* CoAsO4 (C2/m): PBEsol (remark: doubtful: it includes the strain energy of another functional's geometry) energy relative to the P2/m structure -0.33 meV/atom